DFT results

| compound | space group | functional | bulk resistivity at room temperature [μΩ·cm] | measured |
|---|---|---|---|---|
| TaNb2O3 | No. 123 | r2SCAN | 20 | - |
| Li6Al2Si | No. 164 | r2SCAN | 22 | - |
| rock-salt DySb | - | PBEsol | 18 | - |
| MnP-type NiSi | - | PBEsol | 9 | resistivity = 20.2 μΩ cm (293 K) |